Calculated properties

r²SCAN run on Mo3Nb4Ti in Pmmm finished: shear modulus μ = 60 GPa, E = 163 GPa
r²SCAN run on Hf14O32TaZr(10-1) surface in P1 finished: surface energy σ = 1.57 J m-2